Simulation summary

| Formula | Method | Binding energy [meV/Å²] | Spacing [Å] | Interface dipole [eV] |
|---|---|---|---|---|
| MgAl2S4 on MoTe2 | r2SCAN+rVV10 | 14.14 | 3.746 | -0.119 |
| HfNBr/BiTeCl bilayer | r2SCAN+rVV10 | 10.98 | 3.389 | -0.01 |
| GeSe on GeH | r2SCAN+rVV10 | 11.51 | 2.515 | 0.045 |
| HfNCl on GaGeTe | r2SCAN+rVV10 | 12.40 | 3.606 | -0.093 |